Computed values

| compound | theory | remark | static dielectric constant ε_0 | expt. |
|---|---|---|---|---|
| zinc-blende magnesium sulfide | PBE | - | 6.7 | MgS (rock salt, Fm-3m): static permittivity = 11 |
| hexagonal antiperovskite Ba3NBi | PBE | doubtful | 42.2 | - |